hexagonal close-packed Ta by DFT (PBEsol) -> density of states within about 0.2 eV of the Fermi energy 1.294 states/eV per atom
GeSc₂Te₄ (R3m, #160) by optB88-vdW -> density of states within about 0.2 eV of the Fermi energy 0.176 states/eV per atom
Ag₂Co₃Ru (Pmmm, #47), cell parameters taken from RuCo₃Ni₂ by WC -> density of states within about 0.2 eV of the Fermi energy 1.044 states/eV per atom, spin polarization ratio near the Fermi energy -34.44 %, largest on-site spin moment 1.533 μB
Re₂YSiC (Cmcm, #63), under +1.2% shear between [010] and [001] by DFT (PBE) -> density of states within about 0.2 eV of the Fermi energy 0.419 states/eV per atom
PtNiCu2 (C2/m) by LAK -> density of states within about 0.2 eV of the Fermi energy 0.534 states/eV per atom, mean magnitude of the group velocity on the Fermi surface 5.185 10⁵ m/s
Nb2S3Se (P3m1) by DFT-LDA -> density of states within about 0.2 eV of the Fermi energy 0.896 states/eV per atom
AuPdAl₂ (Fm3̄m, #225), cell parameters taken from Li₂PdAu by LDA (VWN) -> density of states within about 0.2 eV of the Fermi energy 0.192 states/eV per atom
ZnSiSb₂ (P3m1, #156), uniaxially strained by +3.6% along [0001] by DFT-LDA -> density of states within about 0.2 eV of the Fermi energy 0.292 states/eV per atom, ΔE vs. the undeformed cell 10.28 meV/atom, σ_uniaxial (tensile > 0) 3.300 GPa
ScSrB₄C₄ (P4/m, #83), uniaxially strained by -3% along [110] by DFT (PBEsol) -> density of states within about 0.2 eV of the Fermi energy 0.115 states/eV per atom, ΔE vs. the undeformed cell 12.66 meV/atom, σ_uniaxial (tensile > 0) -13.26 GPa
GeSi₃C₃Sn (P3m1, #156), uniaxially strained by -1.6% along [112̄0] by GFN1-xTB (tight binding) -> density of states within about 0.2 eV of the Fermi energy 0.090 states/eV per atom, ΔE vs. the undeformed cell 2.570 meV/atom, σ_uniaxial (tensile > 0) -3.271 GPa
AgMg (R3̄m, #166), ε_biax = -1.5% in the (0001) plane by PBEsol+SOC -> density of states within about 0.2 eV of the Fermi energy 0.320 states/eV per atom, mean magnitude of the group velocity on the Fermi surface 10.48 10⁵ m/s
Zr₃VN₄ (Cmmm, #65) by r2SCAN meta-GGA -> density of states within about 0.2 eV of the Fermi energy 0.474 states/eV per atom, spin polarization ratio near the Fermi energy 16.85 %, largest on-site spin moment 0.122 μB
Mo₆WTa (Pm, #6), ε_biax = +1% in the (001) plane by DFT (PBEsol) -> density of states within about 0.2 eV of the Fermi energy 0.549 states/eV per atom, ΔE vs. the undeformed cell 3.855 meV/atom, mean biaxial stress (tension positive) 4.292 GPa
TiSSe, 2D sheet by DFT-LDA -> density of states within about 0.2 eV of the Fermi energy 0.287 states/eV per atom
Pb₂CGe (P3m1, #156) by DFT-LDA -> density of states within about 0.2 eV of the Fermi energy 0.248 states/eV per atom, mean magnitude of the group velocity on the Fermi surface 4.454 10⁵ m/s, Voigt–Reuss–Hill shear modulus 28.73 GPa, VRH Young's modulus 75.20 GPa, c11 100.3 GPa, c12 50.20 GPa
Ti₅C₂N₃ (I4/mmm, #139) by DFT (PBEsol) -> density of states within about 0.2 eV of the Fermi energy 0.333 states/eV per atom
NiRuGe₂ (Pmc2₁, #26), ε_biax = +2.4% in the (001) plane by vdW-DF-cx -> density of states within about 0.2 eV of the Fermi energy 0.268 states/eV per atom
WP2 (C2/m), -0.8% uniaxial strain along [010] by DFT (PBE) -> density of states within about 0.2 eV of the Fermi energy 0.267 states/eV per atom
Fe (Fm3̄m, #225) by TPSS (remark: doubtful) -> density of states within about 0.2 eV of the Fermi energy 1.646 states/eV per atom, mean magnitude of the group velocity on the Fermi surface 3.712 10⁵ m/s, Voigt–Reuss–Hill shear modulus 190.2 GPa, VRH Young's modulus 475.0 GPa, c11 463.4 GPa, c12 241.5 GPa [experiment: Fe (Im-3m): shear modulus = 81.6 GPa (293 K, soft), Young's modulus = 211 GPa (electrolytic iron)]
MnRhNiSn (F-43m) by r2SCAN meta-GGA -> density of states within about 0.2 eV of the Fermi energy 0.710 states/eV per atom, mean magnitude of the group velocity on the Fermi surface 4.199 10⁵ m/s, spin polarization ratio near the Fermi energy -46.03 %, largest on-site spin moment 3.974 μB
W4MoN5 (P-6m2), +1% uniaxial strain along [0001] by optB88-vdW -> density of states within about 0.2 eV of the Fermi energy 0.541 states/eV per atom
Bi₂CoGeO₆ (R3, #146), -2.25% biaxial (0001) strain at constant perpendicular cell length by DFT-LDA -> density of states within about 0.2 eV of the Fermi energy 0.626 states/eV per atom, spin polarization ratio near the Fermi energy -94.74 %, largest on-site spin moment 2.464 μB, ΔE vs. the undeformed cell 16.62 meV/atom, mean biaxial stress (tension positive) -10.25 GPa
Sc₂La₃As₅ (C2/m, #12), under 6 GPa by DFT (PBE) -> density of states within about 0.2 eV of the Fermi energy 0.156 states/eV per atom
MnP-type NiSi (Pnma, #62), ε_biax = +1.5% in the (001) plane by DFT (PBEsol) -> density of states within about 0.2 eV of the Fermi energy 0.253 states/eV per atom, ΔE vs. the undeformed cell 4.830 meV/atom, mean biaxial stress (tension positive) 4.290 GPa
NbMoCN (Pm, #6) by DFT (PBE) -> density of states within about 0.2 eV of the Fermi energy 0.502 states/eV per atom
Zn₃PAs (Cmme, #67), under 8 GPa by optB88-vdW -> density of states within about 0.2 eV of the Fermi energy 0.163 states/eV per atom
HgCs₂GeCl₆ (Amm2, #38) by PBE+D3(BJ) -> density of states within about 0.2 eV of the Fermi energy 0.039 states/eV per atom
auricupride (Cu₃Au) by DFT (PBE) -> density of states within about 0.2 eV of the Fermi energy 0.296 states/eV per atom, Voigt–Reuss–Hill shear modulus 46.09 GPa, VRH Young's modulus 124.7 GPa, c11 177.5 GPa, c12 122.5 GPa, c44 65.08 GPa [experiment: C11 = 190.7 GPa (fcc, single crystal, ordered), C12 = 138.3 GPa (fcc, single crystal, ordered), C44 = 68 GPa (L1_2, single crystal, 298 K); Cu3Au (fcc, Fm-3m): Young's modulus = 114.74 GPa (polycrystal)]
RbNbF3 (Pm-3m), at 12 GPa by vdW-DF-cx -> density of states within about 0.2 eV of the Fermi energy 0.955 states/eV per atom
ordered NbSe₁.₅Te₀.₅, 2D sheet, ε_biax = +2% in plane by PW91 -> density of states within about 0.2 eV of the Fermi energy 0.858 states/eV per atom
GaGe₂SbTe₅ (P3m1, #156) by DFT (PBE) -> density of states within about 0.2 eV of the Fermi energy 0.283 states/eV per atom
Ca2MoFeSi2 (P-4m2), at 6 GPa by DFT (PBEsol) -> density of states within about 0.2 eV of the Fermi energy 0.689 states/eV per atom, spin polarization ratio near the Fermi energy 28.65 %, largest on-site spin moment 2.024 μB